Ruddlesden-Popper Sr3Fe2O6: theory against experiment

### Formation energy
| source | value | notes |
|---|---|---|
| measured | -684.6 kcal/mol, or -2.699 eV/atom | formation enthalpy, 298 K |
| PBE+U | -2.551 eV/atom | calculated |
| r2SCAN+U | -2.55 eV/atom | calculated |
| r2SCAN+rVV10 | -2.578 eV/atom | calculated |
| r2SCAN+U+rVV10 | -2.566 eV/atom | calculated |
| DFT-r2SCAN | -2.52 eV/atom | calculated |
| DFT-HSE06 | -2.42 eV/atom | calculated |

### Thermal expansion at 300 K
| source | value | notes |
|---|---|---|
| measured | 20 10⁻⁶/K | Ruddlesden-Popper, 298 to 1173 K, oxygen-excess |
| r2SCAN+U, quasi-harmonic to first order | 11.8 10⁻⁶/K | calculated |
| r2SCAN+U | 12.6 10⁻⁶/K | calculated |